Simulation summary

[r²SCAN+U] Ti2VO4 in Fdd2, #43, (010) slab: specific surface energy = 1.37 J/m^2